We ran r²SCAN on HSE06 geometries on an oxygen divacancy (V_O–V_O) in ordered Hf₀.₅Zr₀.₅O₂ [Pc] (polar orthorhombic phase, Hf and Zr in alternate (001) planes, charge -1, spin 1/2, on the O site with 2 Hf and 2 Zr at a mean 2.19 Å and the O site with 2 Hf and 2 Zr at a mean 2.19 Å, about C1 symmetry, nucleus: Zr with 6 O at 2.09 to 2.33 Å, 3.44 Å from the atom with the most spin) (remark: hardly checked against measurements for such a metal; this charge is never the stable one; the orbital term is left out, and may be large; the isotropic part lacks core polarization; in a test radical the isotropic part was over 25% off the all-electron value) and found that its axial ⁹¹Zr hyperfine coupling b (A∥ = a + 2b) is 1.91 MHz.
We ran PBEsol on HSE06 geometries on a C-for-O substitution (C_O) in baddeleyite (ZrO₂) (charge +3, spin 1/2, on the O site with 3 Zr at a mean 2.09 Å, about C1 symmetry, nucleus: Zr with 6 O at 2.03 to 2.32 Å and 1 C at 2.48 Å, 2.48 Å from the atom with the most spin) (remark: the isotropic part lacks core polarization) and found that its axial ⁹¹Zr hyperfine coupling b (A∥ = a + 2b) is -7.76 MHz.